Q: What does r²SCAN+rVV10 give for Ru2I5Br in Amm2?
A: The volume is 32.0 Å³/atom.

Task: estimate the r2SCAN meta-GGA result for Y4CS2 in Cmmm.
Answer: elastic constant (C44) 49.3 GPa, elastic constant (C55) 76.9 GPa and elastic constant (C66) 48.7 GPa

Q: What does r2SCAN meta-GGA give for BaCaAu2In2 in P-3m1?
A: The mean Bader charge (Ba) is 1.32 e, the mean Bader charge (Ca) is 1.39 e, the mean Bader charge (Au) is -1.33 e and the mean Bader charge (In) is -0.02 e.

Task: estimate the r²SCAN+rVV10 result for Fr2YAgCl6 in Fm-3m.
Answer: field gradient Vzz (Fr) 0.00 ×10²¹ V/m², field gradient Vzz (Ag) 0.00 ×10²¹ V/m², field gradient Vzz (Y) 0.00 ×10²¹ V/m², field gradient Vzz (Cl) 5.88 ×10²¹ V/m², field gradient's asymmetry (Cl) 0.00 and quadrupole coupling size (Cl) 11.6 MHz